Simulation summary

When an In atom (with a share of the trapped electrons; neighbours O at 2.13, 2.17, 2.24 and 2.40 Å; nearest metal Ga at 2.99 Å; 4.08 Å from the defect) at interstitial H (charge -1; as a hydroxyl; nearest metals In at 2.4 Å, In at 2.5 Å, In at 2.5 Å, In at 2.9 Å and Ga at 3.2 Å) in amorphous In-Ga-O with In:Ga = 2:1 is calculated with DFT (r2SCAN) (remark: not checked against measurements; a learned potential made the glass; it may ionize in a larger cell; metals trap two of the electrons, and in HSE06 such forms are almost never as stable as charge +1; includes a lasting rearrangement of the glass; without the cell's charged background, about 0.2 eV higher per unit of positive charge; with the core hole its sign may differ), the initial-state chemical shift of the In 1s binding energy from its mean in the defect-free film is 0.00 eV and the initial-state indium 1s core-electron binding energy minus that of the same atom without the defect is 0.13 eV. We ran DFT (r2SCAN) on an In atom (bonded to 6 O; 3.71 Å from the defect) at an O vacancy with one H 2.8 Å away (charge -1; as H on metal; the missing O was bonded to 2 In and 1 Zn; the metals nearest to the vacant site are In at 1.8 Å, Zn at 1.9 Å, In at 2.5 Å, Zn at 2.7 Å and In at 3.6 Å) in amorphous In-Zn oxide (In:Zn = 5:1) (remark: not checked against measurements; a learned potential made the glass; it may ionize in a larger cell; metals trap two of the electrons, and in HSE06 such forms are almost never as stable as charge +1; without the cell's charged background, about 0.2 eV higher per unit of positive charge; with the core hole its sign may differ) and found that its initial-state chemical shift of the In 1s binding energy from its mean in the defect-free film is -0.27 eV and its initial-state indium 1s core-electron binding energy minus that of the same atom without the defect is -0.09 eV. We ran DFT (r2SCAN) on an In atom (bonded to 5 O; 2.76 Å from the defect) at interstitial H (charge -1; as H on metal; nearest metals In at 1.8 Å, In at 2.1 Å, In at 2.8 Å, In at 2.9 Å and In at 3.5 Å) in amorphous In-Ga oxide (In:Ga = 3:1) (remark: not checked against measurements; a learned potential made the glass; usually not the lowest form at this charge; without the cell's charged background, about 0.2 eV higher per unit of positive charge; with the core hole its sign may differ) and found that its initial-state chemical shift of the In 1s binding energy from its mean in the defect-free film is 0.32 eV and its initial-state indium 1s core-electron binding energy minus that of the same atom without the defect is 0.05 eV. When an In atom (with a share of the trapped electrons; neighbours O at 2.15, 2.24, 2.24 and 2.34 Å; nearest metal In at 3.10 Å; 3.28 Å from the defect) at interstitial H (charge -1; as a hydroxyl; nearest metals In at 2.5 Å, In at 2.6 Å, In at 2.6 Å, In at 2.7 Å and In at 3.0 Å) in amorphous In$_{2}$O$_{3}$ is calculated with DFT (r2SCAN) (remark: not checked against measurements; a learned potential made the glass; it may ionize in a larger cell; metals trap two of the electrons, and in HSE06 such forms are almost never as stable as charge +1; includes a lasting rearrangement of the glass; without the cell's charged background, about 0.2 eV higher per unit of positive charge; with the core hole its sign may differ), the initial-state chemical shift of the In 1s binding energy from its mean in the defect-free film is 0.42 eV and the initial-state indium 1s core-electron binding energy minus that of the same atom without the defect is 0.18 eV. We ran DFT (r2SCAN) on an In atom (bonded to 6 O; 3.56 Å from the defect) at an O vacancy holding one H (charge -1; as H on metal; the missing O was bonded to 4 Zn; nearest metals Zn at 1.8 Å, Zn at 1.8 Å, Zn at 2.0 Å, Zn at 2.1 Å and Zn at 2.9 Å) in amorphous In-Zn oxide (In:Zn = 1:2) (remark: not checked against measurements; a learned potential made the glass; it may ionize in a larger cell; metals trap two of the electrons, and in HSE06 such forms are almost never as stable as charge +1; without the cell's charged background, about 0.2 eV higher per unit of positive charge; with the core hole its sign may differ) and found that its initial-state chemical shift of the In 1s binding energy from its mean in the defect-free film is 0.10 eV and its initial-state indium 1s core-electron binding energy minus that of the same atom without the defect is 0.04 eV. When an In atom (bonded to 5 O; 3.69 Å from the defect) at an O vacancy holding one H (charge -1; as H on metal; the missing O was bonded to 2 In and 2 Zn; nearest metals Zn at 1.8 Å, In at 2.3 Å, In at 2.4 Å, Zn at 2.7 Å and Zn at 3.6 Å) in amorphous In-Zn-O with In:Zn = 1:5 is calculated with DFT (r2SCAN) (remark: not checked against measurements; a learned potential made the glass; it may ionize in a larger cell; metals trap two of the electrons, and in HSE06 such forms are almost never as stable as charge +1; without the cell's charged background, about 0.2 eV higher per unit of positive charge; with the core hole its sign may differ), the initial-state chemical shift of the In 1s binding energy from its mean in the defect-free film is 0.35 eV and the initial-state indium 1s core-electron binding energy minus that of the same atom without the defect is 0.09 eV. When an In atom (bonded to 5 O; 3.97 Å from the defect) at an O vacancy holding one H (charge -1; as H on metal; the missing O was bonded to 1 In, 1 Ga and 2 Zn; nearest metals Ga at 1.9 Å, Zn at 2.1 Å, In at 2.4 Å, Zn at 2.6 Å and In at 3.3 Å) in amorphous 1:1:4 indium-gallium-zinc oxide is calculated with DFT (r2SCAN) (remark: not checked against measurements; a learned potential made the glass; it may ionize in a larger cell; metals trap two of the electrons, and in HSE06 such forms are almost never as stable as charge +1; without the cell's charged background, about 0.2 eV higher per unit of positive charge; with the core hole its sign may differ), the initial-state chemical shift of the In 1s binding energy from its mean in the defect-free film is 0.06 eV and the initial-state indium 1s core-electron binding energy minus that of the same atom without the defect is 0.02 eV. When an In atom (bonded to 5 O; to 6 O without the defect; 2.37 Å from the defect) at an O vacancy (charge 0; the missing O was bonded to 2 In and 2 Ga; nearest metals Ga at 1.7 Å, Ga at 1.8 Å, In at 2.0 Å, In at 2.4 Å and In at 3.5 Å) in amorphous 3:2:1 indium-gallium-zinc oxide is calculated with DFT (r2SCAN) (remark: not checked against measurements; a learned potential made the glass; includes a lasting rearrangement of the glass; with the core hole its sign may differ), the initial-state chemical shift of the In 1s binding energy from its mean in the defect-free film is 0.48 eV and the initial-state indium 1s core-electron binding energy minus that of the same atom without the defect is 0.41 eV. We ran DFT (r2SCAN) on an In atom (with a share of the trapped electrons; neighbours O at 2.09, 2.16, 2.27 and 2.50 Å; nearest metal In at 2.92 Å; 1.61 Å from the defect) at an O vacancy holding one H (charge -1; as H on metal; the missing O was bonded to 2 In and 2 Ga; nearest metals In at 1.6 Å, In at 2.1 Å, Ga at 2.2 Å, Ga at 2.3 Å and Zn at 3.4 Å) in amorphous 2:3:1 indium-gallium-zinc oxide (remark: not checked against measurements; a learned potential made the glass; metals trap two of the electrons, and in HSE06 such forms are almost never as stable as charge +1; without the cell's charged background, about 0.2 eV higher per unit of positive charge; with the core hole its sign may differ) and found that its initial-state chemical shift of the In 1s binding energy from its mean in the defect-free film is 0.36 eV and its initial-state indium 1s core-electron binding energy minus that of the same atom without the defect is 0.08 eV. When an In atom (neighbours O at 2.16, 2.23, 2.23, 2.27 and 2.31 Å; H at 1.86 Å; nearest metal Zn at 3.19 Å; 1.86 Å from the defect) at an O vacancy holding two H (charge +2; as one H on metal and a hydroxyl; the missing O was bonded to 2 In and 2 Zn; nearest metals Zn at 2.2 Å, In at 2.2 Å, Zn at 2.3 Å, In at 2.6 Å and In at 2.9 Å) in amorphous In-Zn-O with In:Zn = 2:1 is calculated with DFT (r2SCAN) (remark: not checked against measurements; a learned potential made the glass; includes a lasting rearrangement of the glass; without the cell's charged background, about 0.2 eV higher per unit of positive charge; with the core hole its sign may differ), the initial-state chemical shift of the In 1s binding energy from its mean in the defect-free film is 0.09 eV and the initial-state indium 1s core-electron binding energy minus that of the same atom without the defect is -0.02 eV. When an In atom (bonded to 6 O; 2.50 Å from the defect) at interstitial H (charge +1; as a hydroxyl; nearest metals In at 2.5 Å, In at 2.5 Å, Ga at 2.5 Å, Ga at 2.5 Å and In at 2.9 Å) in amorphous 2:1:1 indium-gallium-zinc oxide is calculated with DFT (r2SCAN) (remark: not checked against measurements; a learned potential made the glass; without the cell's charged background, about 0.2 eV higher per unit of positive charge; with the core hole its sign may differ), the initial-state chemical shift of the In 1s binding energy from its mean in the defect-free film is 0.04 eV and the initial-state indium 1s core-electron binding energy minus that of the same atom without the defect is 0.16 eV. We ran DFT (r2SCAN) on an In atom (bonded to 5 O; 2.96 Å from the defect) at interstitial H (charge -1; as a hydroxyl; nearest metals Zn at 2.3 Å, In at 2.6 Å, In at 2.6 Å, Zn at 2.9 Å and In at 3.0 Å) in amorphous In-Ga-Zn oxide (In:Ga:Zn = 4:1:1) (remark: not checked against measurements; a learned potential made the glass; it may ionize in a larger cell; metals trap two of the electrons, and in HSE06 such forms are almost never as stable as charge +1; without the cell's charged background, about 0.2 eV higher per unit of positive charge; with the core hole its sign may differ) and found that its initial-state chemical shift of the In 1s binding energy from its mean in the defect-free film is 0.41 eV and its initial-state indium 1s core-electron binding energy minus that of the same atom without the defect is 0.08 eV. When an In atom (bonded to 5 O; to 6 O without the defect; 2.35 Å from the defect) at an O vacancy holding one H (charge -1; as H on metal; the missing O was bonded to 2 In and 1 Ga; nearest metals Ga at 2.0 Å, In at 2.4 Å, In at 2.4 Å, Zn at 3.1 Å and Ga at 3.1 Å) in amorphous 2:1:3 indium-gallium-zinc oxide is calculated with DFT (r2SCAN) (remark: not checked against measurements; a learned potential made the glass; it may ionize in a larger cell; metals trap two of the electrons, and in HSE06 such forms are almost never as stable as charge +1; includes a lasting rearrangement of the glass; without the cell's charged background, about 0.2 eV higher per unit of positive charge; with the core hole its sign may differ), the initial-state chemical shift of the In 1s binding energy from its mean in the defect-free film is 0.29 eV and the initial-state indium 1s core-electron binding energy minus that of the same atom without the defect is 0.36 eV. We ran DFT (r2SCAN) on an In atom (bonded to 4 O; to 5 O without the defect; 2.48 Å from the defect) at an O vacancy holding two H (charge 0; as one H on metal and a hydroxyl; the missing O was bonded to 2 In and 1 Ga; nearest metals Ga at 1.9 Å, In at 2.3 Å, In at 2.5 Å, Zn at 3.2 Å and Zn at 3.8 Å) in amorphous 5:1:6 indium-gallium-zinc oxide (remark: not checked against measurements; a learned potential made the glass; it may ionize in a larger cell; with the core hole its sign may differ) and found that its initial-state chemical shift of the In 1s binding energy from its mean in the defect-free film is 0.84 eV and its initial-state indium 1s core-electron binding energy minus that of the same atom without the defect is 0.51 eV. We ran DFT (r2SCAN) on an In atom (with a share of the trapped electrons; neighbours O at 2.07, 2.09 and 2.20 Å; nearest metal In at 2.86 Å; 1.93 Å from the defect) at an O vacancy (charge 0; the missing O was bonded to 4 In; nearest metals In at 1.5 Å, In at 1.9 Å, In at 2.4 Å, In at 2.6 Å and In at 3.7 Å) in amorphous In-Ga-Zn oxide (In:Ga:Zn = 10:1:1) (remark: not checked against measurements; a learned potential made the glass; includes a lasting rearrangement of the glass; with the core hole its sign may differ) and found that its initial-state chemical shift of the In 1s binding energy from its mean in the defect-free film is 0.42 eV and its initial-state indium 1s core-electron binding energy minus that of the same atom without the defect is 0.19 eV. We ran DFT (r2SCAN) on an In atom (bonded to 6 O; 3.89 Å from the defect) at interstitial H (charge +1; as a hydroxyl; nearest metals In at 2.3 Å, In at 2.6 Å, In at 2.7 Å, In at 2.9 Å and In at 3.3 Å) in amorphous In-Ga-Zn oxide (In:Ga:Zn = 3:1:1) (remark: not checked against measurements; a learned potential made the glass; includes a lasting rearrangement of the glass; without the cell's charged background, about 0.2 eV higher per unit of positive charge; with the core hole its sign may differ) and found that its initial-state chemical shift of the In 1s binding energy from its mean in the defect-free film is -0.04 eV and its initial-state indium 1s core-electron binding energy minus that of the same atom without the defect is -0.15 eV. When an In atom (with a share of the trapped electrons; neighbours O at 2.20, 2.27, 2.37 and 2.40 Å; nearest metal Ga at 3.19 Å; 1.95 Å from the defect) at an O vacancy (charge 0; the missing O was bonded to 2 In and 2 Ga; nearest metals In at 2.0 Å, Ga at 2.0 Å, Ga at 2.4 Å, In at 2.9 Å and In at 3.4 Å) in amorphous In-Ga-O with In:Ga = 1:1 is calculated with DFT (r2SCAN) (remark: not checked against measurements; a learned potential made the glass; with the core hole its sign may differ), the initial-state chemical shift of the In 1s binding energy from its mean in the defect-free film is 0.37 eV and the initial-state indium 1s core-electron binding energy minus that of the same atom without the defect is 0.01 eV. We ran DFT (r2SCAN) on an In atom (bonded to 4 O and 1 H; to 5 O without the defect; 2.09 Å from the defect) at an O vacancy holding one H (charge +1; as H on metal; the missing O was bonded to 3 In and 1 Zn; nearest metals In at 2.0 Å, In at 2.3 Å, Zn at 2.6 Å, In at 2.7 Å and In at 3.6 Å) in amorphous In-Zn-O with In:Zn = 1:3 (remark: not checked against measurements; a learned potential made the glass; without the cell's charged background, about 0.2 eV higher per unit of positive charge; with the core hole its sign may differ) and found that its initial-state chemical shift of the In 1s binding energy from its mean in the defect-free film is 0.70 eV and its initial-state indium 1s core-electron binding energy minus that of the same atom without the defect is 0.63 eV. When an In atom (with a share of the trapped electrons; neighbours O at 2.13, 2.17 and 2.17 Å; nearest metal In at 2.90 Å; 3.88 Å from the defect) at interstitial H (charge -1; as a hydroxyl; nearest metals Zn at 2.6 Å, Zn at 2.7 Å, Ga at 2.7 Å, In at 2.8 Å and Ga at 2.9 Å) in amorphous 1:3:2 indium-gallium-zinc oxide is calculated with DFT (r2SCAN) (remark: not checked against measurements; a learned potential made the glass; metals trap two of the electrons, and in HSE06 such forms are almost never as stable as charge +1; without the cell's charged background, about 0.2 eV higher per unit of positive charge; with the core hole its sign may differ), the initial-state chemical shift of the In 1s binding energy from its mean in the defect-free film is 0.39 eV and the initial-state indium 1s core-electron binding energy minus that of the same atom without the defect is 0.35 eV. When an In atom (with a share of the trapped electrons; neighbours O at 2.16, 2.28 and 2.52 Å; nearest metal Ga at 3.02 Å; 2.48 Å from the defect) at interstitial H (charge -1; as a hydroxyl; nearest metals In at 2.5 Å, Zn at 2.6 Å, In at 2.7 Å, In at 2.7 Å and Zn at 2.8 Å) in amorphous 1:2:1 indium-gallium-zinc oxide is calculated with DFT (r2SCAN) (remark: not checked against measurements; a learned potential made the glass; it may ionize in a larger cell; metals trap two of the electrons, and in HSE06 such forms are almost never as stable as charge +1; includes a lasting rearrangement of the glass; without the cell's charged background, about 0.2 eV higher per unit of positive charge; with the core hole its sign may differ), the initial-state chemical shift of the In 1s binding energy from its mean in the defect-free film is 0.20 eV and the initial-state indium 1s core-electron binding energy minus that of the same atom without the defect is 0.13 eV. We ran DFT (r2SCAN) on an In atom (bonded to 6 O; 2.72 Å from the defect) at an O vacancy holding two H (charge +2; as one H on metal and a hydroxyl; the missing O was bonded to 3 In and 1 Zn; nearest metals Zn at 1.8 Å, In at 2.2 Å, In at 2.3 Å, In at 2.8 Å and In at 3.0 Å) in amorphous In-Zn oxide (In:Zn = 1:1) (remark: not checked against measurements; a learned potential made the glass; without the cell's charged background, about 0.2 eV higher per unit of positive charge; with the core hole its sign may differ) and found that its initial-state chemical shift of the In 1s binding energy from its mean in the defect-free film is -0.19 eV and its initial-state indium 1s core-electron binding energy minus that of the same atom without the defect is 0.06 eV. When an In atom (neighbours O at 2.06, 2.11, 2.17 and 2.19 Å; H at 1.81 Å; nearest metal Zn at 3.01 Å; 1.81 Å from the defect) at an O vacancy holding one H (charge -1; as H on metal; the missing O was bonded to 3 In; nearest metals In at 1.9 Å, In at 2.2 Å, In at 2.2 Å, Zn at 3.5 Å and Zn at 3.5 Å) in amorphous In-Ga-Zn oxide (In:Ga:Zn = 3:1:2) is calculated with DFT (r2SCAN) (remark: not checked against measurements; a learned potential made the glass; it may ionize in a larger cell; metals trap two of the electrons, and in HSE06 such forms are almost never as stable as charge +1; includes a lasting rearrangement of the glass; without the cell's charged background, about 0.2 eV higher per unit of positive charge; with the core hole its sign may differ), the initial-state chemical shift of the In 1s binding energy from its mean in the defect-free film is 0.07 eV and the initial-state indium 1s core-electron binding energy minus that of the same atom without the defect is 0.22 eV. When an In atom (bonded to 5 O; 3.99 Å from the defect) at an O vacancy (charge 0; the missing O was bonded to 1 In, 1 Ga and 2 Zn; nearest metals In at 1.6 Å, Ga at 1.9 Å, Zn at 2.1 Å, Zn at 2.1 Å and Zn at 3.5 Å) in amorphous 1:3:6 indium-gallium-zinc oxide is calculated with DFT (r2SCAN) (remark: not checked against measurements; a learned potential made the glass; with the core hole its sign may differ), the initial-state chemical shift of the In 1s binding energy from its mean in the defect-free film is -0.08 eV and the initial-state indium 1s core-electron binding energy minus that of the same atom without the defect is 0.15 eV. When an In atom (bonded to 6 O; 2.79 Å from the defect) at interstitial H (charge +1; as a hydroxyl; nearest metals In at 2.6 Å, In at 2.7 Å, Ga at 2.7 Å, In at 2.8 Å and In at 3.0 Å) in amorphous 2:1:2 indium-gallium-zinc oxide is calculated with DFT (r2SCAN) (remark: not checked against measurements; a learned potential made the glass; without the cell's charged background, about 0.2 eV higher per unit of positive charge; with the core hole its sign may differ), the initial-state chemical shift of the In 1s binding energy from its mean in the defect-free film is 0.09 eV and the initial-state indium 1s core-electron binding energy minus that of the same atom without the defect is 0.09 eV.